Simulation summary

r²SCAN+rVV10 predicts that SbF3 (Pnma) has an average Sb Bader charge of 2.27 e and an average F Bader charge of -0.76 e.

r²SCAN+U+rVV10 predicts that ordered TiI0.5Cl2.5 (Amm2) has a magnetization M of 0.00 μB/atom.

r²SCAN predicts that Sc2Pd (P-62m) has an ε″ (interband, 3 eV) of 9.7 and an ε″ (interband, 5 eV) of 8.3.

r²SCAN+rVV10 predicts that CeSn2I8 (C2/m) has a number of 5p electrons per iodine atom in filled states of 5.2 and an iodine 5p band centre (filled states only, valence band top at zero) of -1.59 eV.

r²SCAN predicts that Y5RuCu4 (P4/mmm) has a worst-axis resistivity scaling figure of merit ρ0 × λ of 17.3 ×10⁻¹⁶ Ω m².

r²SCAN+rVV10 gives La2PdSb2 (P63mc) a volume per atom of 29.1 Å³ per atom.

r²SCAN+SOC predicts that Y2Si9B36C (Cm) has a r2SCAN+SOC band gap of 1.33 eV.

r²SCAN gives YPd2Ga (R-3m) a L* value of 76, a CIE a* of 3, a b* of 11 and a chroma C* of 11.

r²SCAN gives Sc2ZrPd3 (Cmmm) a wavelength of the reflectance dip of 430 nm and a R at the reflectance dip of 23 %.

r²SCAN+U shifted to the HSE06 gap gives Mn2ThO6 (C2/m) a refractive index at 15° from [001] at a wavelength of 589 nm of 2.44, a n(589 nm) at 44° from the a axis of 2.49 and a refractive index nb at 589 nm of 3.25.

r²SCAN gives FeSi64 (P-43m) a number of 3d electrons per iron atom in filled states of 7.1, an iron 3d band centre (filled states only, valence band top at zero) of -1.67 eV, a number of 3p electrons per silicon atom in filled states of 2.8 and a silicon 3p band centre (filled states only, valence band top at zero) of -3.90 eV.

r²SCAN predicts that CaMn2C2 (Fddd) has a logarithmic derivative of the magnetic moment with respect to volume of 2.02 and a bulk modulus of elasticity of 123 GPa.

r²SCAN shifted to the HSE06 gap predicts that Sr2BN2H (Pnma) has an absorption threshold for vertical transitions at α = 1 μm⁻¹ of 4.40 eV, a calculated absorption onset relative to the band gap of 0.32 eV, an absorption threshold for vertical transitions at α = 10 μm⁻¹ of 4.57 eV, an α_dir(589 nm) of 0.00 per μm and a limiting efficiency of a 0.5-micrometre-thick solar cell based on the direct absorption spectrum of 0.0 %.

r²SCAN predicts that La3Ga3Si2 (Cmcm) has a number of 4p electrons per gallium atom in filled states of 2.1, a centroid of the occupied Ga 4p PDOS (EF = 0) of -2.74 eV, a number of 3p electrons per silicon atom in filled states of 2.8 and a centroid of the occupied Si 3p PDOS (EF = 0) of -2.93 eV.

r²SCAN gives TiNbWZn (P4mm) an ε″ (interband, 0.5 eV) of 58, an ε″ (interband, 0.75 eV) of 45, an ε″ (interband, 1 eV) of 32, an ε″ (interband, 1.25 eV) of 31, an ε″ (interband, 1.5 eV) of 33 and an ε″ (interband, 2 eV) of 25.

r²SCAN+rVV10 gives Sn2TeS (R-3m) a modulus of elasticity in shear of 31.2 GPa, a Young's modulus of 78.2 GPa, a negative ratio of transverse to axial strain of 0.25, a D_calc of 5.95 g/cm3, a bulk modulus of elasticity of 52.4 GPa and an elastic anisotropy index Aᵁ of 2.0.